Task: estimate the r²SCAN molecular dynamics result for one impact of a neutral 8 eV He atom on bare W(100) (incident along the normal, on a line that passes 1.45 Å from W at the top and 1.70 Å from W at the top, slab at 0 K, depths below the host's highest atom, negative above it) (remark: one trajectory, not a mean).
Answer: slab kinetic energy at 0.7 fs 0.00 eV, slab kinetic energy at 4 fs 0.00 eV, slab kinetic energy at 7.4 fs 0.00 eV, slab kinetic energy at 10.9 fs 0.00 eV, slab kinetic energy at 14.9 fs 0.02 eV and slab kinetic energy at 20.4 fs 0.13 eV